compound, method, remark, shortest Zr–Zr interatomic distance [Å]
hcp Zr twin boundary with twin plane (32-53), r²SCAN, a lower structure may exist; may depend on the cell's size, 2.80